Simulation summary

CrFeAl2Ge2 (No. 115), +1% biaxial strain in the (100) plane by DFT (PBEsol) → magnetic moment per atom 0.48 μ_B/atom
CsCl-type MnAu, -3% biaxial strain in the (111) plane by WC → magnetic moment per atom 0.00 μ_B/atom
CsPtNiF5 (No. 74) by r2SCAN meta-GGA → magnetic moment per atom 0.00 μ_B/atom
Cd2MnTe3 (No. 8) by DFT-LDA → magnetic moment per atom 0.00 μ_B/atom
Sr2RuBiO6 (Fm-3m) by DFT (PBEsol) (remark: not the ground state) → magnetic moment per atom 0.30 μ_B/atom
LiFeC2O6 (R32) by DFT (PBEsol) → magnetic moment per atom 0.50 μ_B/atom
Cs2AuMnCl6 (No. 164) by RPBE → magnetic moment per atom 0.39 μ_B/atom
Mn2Co2N (No. 65) by DFT (PBEsol) → magnetic moment per atom 1.40 μ_B/atom